First-principles data

[DD-PBE0 on HSE06 geometries] AlN (aluminum nitride), P-on-N substitution, charge +3, spin 1/2, about C1 symmetry, nucleus: Al with 3 N at 1.83 to 1.86 Å and 1 P at 2.49 Å, 2.49 Å from the atom with the most spin (remark: a lower, rearranged state exists): quadrupole coupling eQVzz/h of ²⁷Al = 20.8 MHz, net spin on the atom (in its Voronoi cell) = 0.054 electrons
[r²SCAN on HSE06 geometries] α-Al₂O₃, Sb-on-Al substitution, charge +1, spin 1/2, about C3 symmetry, nucleus: Al with 6 O at 1.84 to 1.98 Å, 3.25 Å from the atom with the most spin, mean of 3 alike (remark: this charge is never the stable one): quadrupole coupling eQVzz/h of ²⁷Al = 2.46 MHz, net spin on the atom (in its Voronoi cell) = 0.000 electrons